Q: What does rVV10 give for As_S (site 2 of 4) in SnMo3S4Se4 in P3m1, No. 156 (site fraction 1/12)?
A: The substitution energy E_sub is 1.57 eV.

Q: What does r2SCAN meta-GGA give for the (100) surface of Pd4Au4Bi in I4/mmm (8.7 Å film)?
A: The specific surface energy is 1.28 J m-2.

Task: estimate the HSE06 hybrid DFT result for neutral Va_Ti in VTi2Si6 in C222, No. 21 (36-atom host supercell, chemical potentials taken from the elemental phases) (remark: doubtful: it includes the strain energy of another functional's geometry).
Answer: formation energy E_f 4.27 eV

Task: estimate the r2SCAN meta-GGA result for Ge_Ga (next to 2 N) in Ga3NAs2 in C2221, No. 20 (site fraction 1/12).
Answer: lattice constant a 5.335 Å, unit-cell edge length b 15.54 Å, cell parameter along the c axis 5.312 Å, doped-site bond distance d_avg, averaged over the 2 nearest neighbours 2.038 Å and lattice volume change on a per-atom basis 1.136 %

Task: estimate the HSEsol result for a Rb2PoCl6(101) slab in I4/m, No. 87 (slab thickness = 17.9 Å).
Answer: VBM depth below vacuum 7.39 eV

Task: estimate the HSE06 hybrid DFT result for In substituting for Zn in Sr2ZnSi2O7 in P-421m (1 in 4).
Answer: theoretical largest spacing between adjacent energy levels near the Fermi level 3.938 eV, theoretical E_LUMO − E_HOMO 0.925 eV, net spin magnetization integrated over the cell 1 Bohr magnetons and maximum site-projected spin moment 0.181 Bohr magnetons

Q: What does vdW-DF3-opt2 give for NbTeSe in Cm, No. 8 (remark: doubtful: it includes the strain energy of another functional's geometry)?
A: The mixing energy relative to NbSe2 and NbTe2 in the R3m structure is 8.948 meV per atom.

Task: estimate the DFT (PBEsol) result for a SnNi2Y2(010) slab in Immm, No. 71 (slab thickness = 8.3 Å).
Answer: E_vac − E_F 3.99 eV

Task: estimate the r2SCAN meta-GGA result for neutral V_Nb (next to 8 Nb) in RhNb3 in P4/mmm, No. 123 (periodic cell with 32 atoms).
Answer: density of states N(E) averaged over approximately E_F ± 0.4 eV 0.878 states/eV per atom

Q: What does WC give for Ni7Co2Fe3 in Pmmm, No. 47?
A: The density of states N(E) averaged over approximately E_F ± 0.4 eV is 0.818 states/eV per atom, the DOS spin polarization near E_F is -47.21 % and the maximum site-projected spin moment is 2.701 Bohr magnetons.

Q: What does HSEsol give for a (11-20) film of Sc2SnN (about 10 Å thick (on the ordered crystal's own axes), with Y for the outermost Sc)?
A: The theoretical E_g is 0.00 eV.

Q: What does HSE06 hybrid DFT give for Sn3GeTe4 in Amm2, No. 38 (remark: doubtful: it includes the strain energy of another functional's geometry)?
A: The mixing energy relative to GeTe and SnTe in the I4/mmm structure is 11.17 meV per atom.

Q: What does HSE06 hybrid DFT give for Hf3CP in Cmcm (remark: doubtful: it includes the strain energy of another functional's geometry)?
A: The formation energy is -1.14 eV atom⁻¹.

Task: estimate the AM05 result for Al6NiTi3 in Amm2, No. 38.
Answer: theoretical E_g 0.00 eV

Task: estimate the DFT (PBEsol) result for MnAgBr3 in C2/m, No. 12.
Answer: speed of sound (shear waves, polycrystal) 1.270 km/s and Debye characteristic temperature from elastic data 143.7 K

Task: estimate the r²SCAN+SOC result for CaTaNbRu3 in I4/mmm.
Answer: density of states N(E) averaged over approximately E_F ± 0.4 eV 0.557 states/eV per atom and mixing energy relative to CaNb2Ru3 and CaTa2Ru3 in the P4/mmm structure 1.308 meV per atom